Simulation summary

* cubic LiTaIrGa (space group F4̄3m): PBE volume 14.6 Å³/atom
* rhombohedral Sr₂PbCdCl₈ (space group R3̄m): vdW-DF3-opt2 volume 28.6 Å³/atom
* trigonal NaLi₂ScBi₂ (space group P3̄m1): r²SCAN volume 22.7 Å³/atom
* rhombohedral InGeTe (space group R3̄m): r2SCAN+rVV10 volume 31.1 Å³/atom
* orthorhombic Li₄ScMgBi₃ (space group C222₁): r2SCAN+rVV10 volume 25.5 Å³/atom
* orthorhombic Li₂SrBeF₆ (space group F222): HSE06 volume 12.6 Å³/atom
* MgAgGa (space group Pnma): r²SCAN volume 18.0 Å³/atom
* AgMnO2 (space group C2/m): r2SCAN+U volume 12.3 Å³/atom